- atomic F overlayer on Al/Cu-terminated η2-CuAl(001) (b < c < a setting), cell cross-section 1.23 nm^2: r2SCAN+rVV10//rev-vdW-DF2 (remark: not checked against measurements; the surface itself rearranges) average formation energy per adsorbate at a coverage of 6.5 nm⁻², relative to gas-phase F2 -4.59 eV
- atomic P adlayer on Al-terminated Ni2Al3(10-11), cell cross-section 1.21 nm^2: optB88-vdW//rev-vdW-DF2 (remark: not checked against measurements) mean formation energy per adsorbate at 0.8 per nm², against PH3(g) and H2(g) -2.07 eV, mean formation energy per adsorbate at 2.5 per nm², against PH3(g) and H2(g) -2.04 eV, mean formation energy per adsorbate at 4.1 per nm², against PH3(g) and H2(g) -1.98 eV, mean formation energy per adsorbate at 5.0 per nm², against PH3(g) and H2(g) -1.68 eV, mean formation energy per adsorbate at 6.6 per nm², against PH3(g) and H2(g) -1.25 eV, mean formation energy per adsorbate at 8.3 per nm², against PH3(g) and H2(g) -1.02 eV
- adlayer of Cp on Al-terminated D023-ZrAl3(110), cell cross-section 1.47 nm^2: r2SCAN+rVV10//rev-vdW-DF2 (remark: not checked against measurements) mean formation energy per adsorbate at 4.8 per nm², against CH4(g) and H2(g) 6.37 eV
- an adlayer of atomic Cl on Al/Cu-terminated θ-CuAl2(101), 1.41 nm² cell: r2SCAN+rVV10//rev-vdW-DF2 (remark: not checked against measurements) average formation energy per adsorbate at a coverage of 0.7 nm⁻², relative to gas-phase Cl2 -2.68 eV, average formation energy per adsorbate at a coverage of 2.8 nm⁻², relative to gas-phase Cl2 -2.67 eV, average formation energy per adsorbate at a coverage of 4.3 nm⁻², relative to gas-phase Cl2 -2.66 eV, average formation energy per adsorbate at a coverage of 5.7 nm⁻², relative to gas-phase Cl2 -2.54 eV
- atomic oxygen overlayer on the rhodium (100) surface, cell cross-section 1.16 nm^2: RPBE//rev-vdW-DF2 average formation energy per adsorbate at a coverage of 0.9 nm⁻², relative to gas-phase O2 -1.68 eV, average formation energy per adsorbate at a coverage of 2.6 nm⁻², relative to gas-phase O2 -1.69 eV